First-principles data

DFT-r2SCAN gives orthorhombic Cu₄Lu₃Si₄ (Immm) a plasma energy ħω_p of 3.35 eV, a vF,rms of 5.94 ×10⁵ m/s, a ρ0 × λ of 28.3 ×10⁻¹⁶ Ω m², a minimum plasma frequency of 2.55 eV, a largest principal value of ωp of 4.16 eV and a best-axis ρλ of 20.2 ×10⁻¹⁶ Ω m².
DFT-r2SCAN predicts that tetragonal VAs (I4₁md) has a plasma energy ħω_p of 1.34 eV, a vF,rms of 2.67 ×10⁵ m/s, a ρ0 × λ of 84.7 ×10⁻¹⁶ Ω m², a minimum plasma frequency of 0.78 eV, a largest principal value of ωp of 1.55 eV and a best-axis ρλ of 66.2 ×10⁻¹⁶ Ω m².
DFT-r2SCAN predicts that orthorhombic RhPt₂S₄ (Imma) has a plasma energy ħω_p of 2.64 eV, a vF,rms of 2.90 ×10⁵ m/s, a ρ0 × λ of 22.1 ×10⁻¹⁶ Ω m², a minimum plasma frequency of 2.54 eV, a largest principal value of ωp of 2.74 eV and a best-axis ρλ of 20.3 ×10⁻¹⁶ Ω m².
DFT-r2SCAN gives orthorhombic MnYSi₂ (Pnma) a plasma energy ħω_p of 2.04 eV, a vF,rms of 2.12 ×10⁵ m/s, a ρ0 × λ of 27.9 ×10⁻¹⁶ Ω m², a minimum plasma frequency of 1.90 eV, a largest principal value of ωp of 2.16 eV and a best-axis ρλ of 25.4 ×10⁻¹⁶ Ω m².
DFT-r2SCAN gives monoclinic Pt₃As₂ (C2/c) a plasma energy ħω_p of 4.11 eV, a vF,rms of 5.93 ×10⁵ m/s, a ρ0 × λ of 18.4 ×10⁻¹⁶ Ω m², a minimum plasma frequency of 3.65 eV, a largest principal value of ωp of 4.45 eV and a best-axis ρλ of 16.5 ×10⁻¹⁶ Ω m².
DFT-r2SCAN gives hexagonal V₆HfP₄ (P6̄m2) a plasma energy ħω_p of 2.09 eV, a vF,rms of 2.10 ×10⁵ m/s, a ρ0 × λ of 26.7 ×10⁻¹⁶ Ω m², a minimum plasma frequency of 1.83 eV, a largest principal value of ωp of 2.53 eV and a best-axis ρλ of 19.8 ×10⁻¹⁶ Ω m².
DFT-r2SCAN predicts that trigonal Na₈Rb₃Cs (P3m1) has a plasma energy ħω_p of 3.11 eV, a vF,rms of 5.89 ×10⁵ m/s, a ρ0 × λ of 31.0 ×10⁻¹⁶ Ω m², a minimum plasma frequency of 2.85 eV, a largest principal value of ωp of 3.23 eV and a best-axis ρλ of 28.8 ×10⁻¹⁶ Ω m².
DFT-r2SCAN predicts that triclinic Au₅Si (P1) has a plasma energy ħω_p of 4.59 eV, a vF,rms of 8.04 ×10⁵ m/s, a ρ0 × λ of 20.2 ×10⁻¹⁶ Ω m², a minimum plasma frequency of 3.91 eV, a largest principal value of ωp of 5.13 eV and a best-axis ρλ of 17.1 ×10⁻¹⁶ Ω m².